compound; symmetry; case; functional; remark; result
ordered InSe0.75S0.25; P6_3mc; As on the S site, site fraction 1/6; rVV10; doubtful; "total spin moment per cell 0.117 μ_B; largest local spin magnetic moment μ_spin 0.030 μ_B"
(11-20) CaYCu2Ge2 surface; P-3m1; 4.2 Å thick; HISS; doubtful: it includes the strain energy of another functional's geometry; surface energy σ 1.3 J/m^2